formula, case, method, remark, result
vacuum-separated Hf₀.₅Zr₀.₅O₂ (111) slab containing 8 cation planes and constructed from the non-centrosymmetric orthorhombic structure (space group Pca2_1), "polar axis c, Hf and Zr in alternate planes, with 4 × (O replaced by 2 F) on each face per 45 Å² cell", r²SCAN+rVV10, not checked against measurements; the k-mesh can miss a band edge, "electron affinity (EA) based on the bulk conduction band edge, on the face with negative polarisation charge 5.25 eV"
free-standing (111)-cut slab of CaF₂-type CeO₂ (Fm-3m) containing 5 cation planes, with 1 × (3 O replaced by 2 N) on each face per 51 Å² cell, r²SCAN+rVV10, not checked against measurements; the k-mesh can miss a band edge, "mean electron affinity χ of the two faces, referenced to the bulk conduction band minimum 3.54 eV"
free-standing rutile (P42/mnm) TiO₂(001) slab with 10 cation layers, "2×2 cell, with 8 HF taken up on each face per 84 Å² cell", one-shot HSE06 on r²SCAN+rVV10 orbitals and geometries, not checked against measurements; sensitive to the arrangement of H; one-shot gaps come out too wide in this compound; the k-mesh can miss a band edge, "EA (bulk band edge, higher-vacuum-level surface) 4.54 eV; electron affinity E_vac − E_C (bulk E_C, lower of the two faces' vacuum levels) 4.52 eV"
a free-standing (101) film of 6 cation layers cut from rutile (P42/mnm) GeO2, "2×1 cell, with 2 × (O replaced by NH) on each face per 46 Å² cell", r²SCAN+rVV10, not checked against measurements; sensitive to the arrangement of H; the k-mesh can miss a band edge, "mean electron affinity χ of the two faces, referenced to the bulk conduction band minimum 4.86 eV"